r²SCAN gives a Zn atom (bonded to 4 O; 3.72 Å from the defect) at interstitial H (charge -1; as H on metal; nearest metals Zn at 1.7 Å, In at 2.0 Å, Zn at 2.8 Å, In at 3.3 Å and Zn at 3.4 Å) in a-In–Ga–Zn–O with cation ratio In:Ga:Zn = 1:1:4 (remark: not checked against measurements; a learned potential made the glass; usually not the lowest form at this charge; without the cell's charged background, about 0.2 eV higher per unit of positive charge; with the core hole its sign may differ) an initial-state ΔBE(Zn 1s) vs. the Zn mean in the defect-free film of 0.04 eV and an initial-state zinc 1s core-electron binding energy minus that of the same atom without the defect of 0.03 eV. rev-vdW-DF2//r2SCAN+rVV10 predicts that the removal of one surface atom as H2O(g) on initially bare monoclinic HfO2(-111), after adsorbing 10.7 HBr per nm² (1.31 nm² cell) (remark: not checked against measurements; a rebuilt layer, which a real surface needn't reach; an upper bound) has an energy cost of removal at the easiest site found, with any ligands abstracted from the surface of 1.03 eV. r²SCAN gives a Ga antisite on the P site in zincblende gallium monophosphide (M_tot = 2 μ_B at q = 0, M_tot = 1 μ_B at q = -1) (remark: the spin is unsure; from an extrapolated curve; such barriers missed their lab check, and real ones can be far lower) a classical electron capture barrier at charge 0 from the configuration coordinate diagram of 0.89 eV and a classical thermal barrier for hole capture from the 1D configuration-coordinate model, starting charge state -1 of 0.26 eV. r2SCAN on r2SCAN+rVV10 geometries predicts that the adsorbed product of the step OH* + HCOOH → O2CH* + H2O on hydroxylated bixbyite In2O3(111), with 3.4 bridging OH per nm² (coverage 0.56 per nm²) (remark: the product may have lower forms) has an E_vac(with adsorbate) − E_vac(without adsorbate) of 0.17 eV.